crystal  case  functional  remark  energy difference ΔE (Ge site in the bulk-like region of Si0.5Ge0.5 minus main interfacial site) [eV]  energy relative to the main interface site (Ge site, third atomic layer of Si0.5Ge0.5) [eV]  E(Ge site, 1st atomic layer of Si0.5Ge0.5) − E(main interface site) [eV]  energy difference ΔE (Ge site in the bulk-like region of NiSi0.5Ge0.5 minus main interfacial site) [eV]
bismuth replacing germanium or silicon at the interface of NiSi0.5Ge0.5(010) on Si0.5Ge0.5(001)  1.62×10¹⁴ per cm²  HSE06 hybrid DFT  an idealized interface; the same calculation in r2SCAN failed its lab check  1.03  0.37  0.00  0.96